Simulation summary

| Crystal | Space group | Functional | Remark | Result |
|---|---|---|---|---|
| NiC2N2SeS | Cm, monoclinic | r2SCAN+rVV10 | - | mean distance from S to its nearest neighbour 1.646 Å; mean distance from Se to its nearest neighbour 1.793 Å |
| Ba2Cu2HfSe4S | Cm | r2SCAN | - | mean distance from S to its nearest neighbour 2.273 Å; mean distance from Se to its nearest neighbour 2.427 Å |
| K4H2SeSI2 | Pm, monoclinic | r2SCAN | - | mean distance from S to its nearest neighbour 1.346 Å; mean distance from Se to its nearest neighbour 1.469 Å |
| Ag4Mg2Si2Se5S3 | P1, triclinic | PBEsol | - | mean distance from S to its nearest neighbour 2.150 Å |
| Fr2SeS2 | Cmc21 | r2SCAN | - | mean distance from S to its nearest neighbour 2.232 Å |
| V2MgS6 | C2/m, monoclinic | r2SCAN | - | mean distance from S to its nearest neighbour 2.175 Å |
| TaLa2NaS5O | P1, triclinic | r2SCAN | - | mean distance from S to its nearest neighbour 2.464 Å |
| HgBa2S2Br2 | C2/m, monoclinic | HSE06 | - | mean distance from S to its nearest neighbour 2.312 Å |
| AlNaP2S6 | C2, monoclinic | HSE06+D3 | - | mean distance from S to its nearest neighbour 2.026 Å |
| Ba4Se3SI4 | C2 | HSE06 | - | mean distance from S to its nearest neighbour 2.243 Å; mean distance from Se to its nearest neighbour 2.329 Å |
| Cd2N2SeS5 | P1, triclinic | r2SCAN+D3(BJ) | - | mean distance from S to its nearest neighbour 1.696 Å |
| SrGaB2S5O | P1 | r2SCAN | - | mean distance from S to its nearest neighbour 1.824 Å |
| AgSbSe2S | Cmc21, orthorhombic | r2SCAN | - | mean distance from S to its nearest neighbour 2.237 Å |
| Ag2CaSiSe3S | P1, triclinic | HSE06 | - | mean distance from S to its nearest neighbour 2.127 Å |
| Ga2Al2TeSSe4 | Pm, monoclinic | r2SCAN+D3(BJ) | doubtful | mean distance from S to its nearest neighbour 2.250 Å |
| LaAlSeS | Pm | HSE06 | - | mean distance from S to its nearest neighbour 2.429 Å |